DFT results

| Compound | Case | Theory | Remark | Nuclear quadrupole coupling constant C_Q of ¹⁷O [MHz] |
|---|---|---|---|---|
| non-crystalline InGaZnO4 | O atom (bonded to 1 In and 2 Ga; 3.39 Å from the defect) at interstitial H (charge -1; as a hydroxyl; nearest metals Ga at 2.2 Å, Ga at 2.5 Å, Ga at 2.7 Å, Zn at 2.8 Å and In at 3.0 Å) | LAK on r2SCAN geometries | such values missed their lab check; a learned potential made the glass; metals trap two of the electrons, and in HSE06 such forms are almost never as stable as charge +1; includes a lasting rearrangement of the glass | 4.70 |